Computed values

Crystal  Space group  Case  Functional  Remark  Ionisation energy [eV]
MnTeMoO6  -  neutral O vacancy (site 3 of 3) in a sheet, 36-atom cell  GGA-PBEsol  doubtful  5.6
ZrP2O6F2  P-3m1  sheet, 3 layers  r2SCAN+D3(BJ)  -  8.3
GeBiTe3  P-31m  sheet, 1 layer  r2SCAN+D3(BJ)  -  5.5
monoclinic Na3Tl2Br5 (sodium thallium bromide)  C2/m, monoclinic  (100)-oriented surface, 18.9 Å film  GGA-PBEsol  -  6.1
trigonal CaI6KSb  P312, trigonal  (11-20)-oriented surface, 11.8 Å film  AM05  -  5.9
tetragonal Li2RaSnSe4 (lithium radium tin selenide)  I-42m, tetragonal  (100)-oriented surface, 10.7 Å film  r²SCAN  -  6.1
monoclinic S2SeTe2Zn5  Cm, monoclinic  (010)-oriented surface, 8.1 Å film  HSE  -  6.2
monoclinic MgMnF4 (magnesium manganese fluoride)  C2/c, monoclinic  (010)-oriented surface, 10.8 Å film  r2SCAN+rVV10  -  6.3
InSbS3  C2/m  sheet, 2 layers  rVV10  -  6.1
rhombohedral CaLa2ZrO6 (calcium lanthanum zirconium oxide)  R-3, rhombohedral  (11-20)-oriented surface, 11.9 Å film  HISS+SOC  -  6.7
monoclinic MoO6Si2  C2/c, monoclinic  (001)-oriented surface, 7.3 Å film  r²SCAN  -  6.3
ordered InTe0.5S0.5  -  Se_S in a sheet, 1 in 9  r²SCAN  doubtful  6.0